Calculated properties

Task: estimate the HSE result for rhombohedral TlSrSeBr (space group R3m).
Answer: calculated direct band gap 3.09 eV, calculated band gap with SOC 2.92 eV and calculated direct band gap with SOC 2.92 eV

Q: What does HSE give for trigonal AgUI<sub>6</sub> (space group P-31m)?
A: The calculated direct band gap is 1.47 eV.

Task: estimate the HSE result for K3Ag3MgBr8 (space group R-3m).
Answer: calculated direct band gap 3.97 eV and calculated band gap with SOC 3.79 eV

Q: What does HSE give for monoclinic CmO(OH) (space group P2<sub>1</sub>/m)?
A: The calculated direct band gap is 4.49 eV and the calculated band gap with SOC is 4.00 eV.

Task: estimate the HSE result for monoclinic Ce(CN<sub>2</sub>)Br (space group P2<sub>1</sub>/m).
Answer: calculated direct band gap 4.24 eV

Q: What does r2SCAN+rVV10 give for C20H19N (space group P-1)?
A: The calculated direct band gap is 3.33 eV.

Task: estimate the r²SCAN result for tetragonal YAgCr<sub>2</sub>O<sub>8</sub> (space group I-4m2).
Answer: calculated direct band gap 1.29 eV

Task: estimate the HSE result for orthorhombic TlSc<sub>2</sub>IO<sub>8</sub> (space group Cmmm).
Answer: calculated direct band gap 3.09 eV, calculated band gap with SOC 2.96 eV and calculated direct band gap with SOC 3.11 eV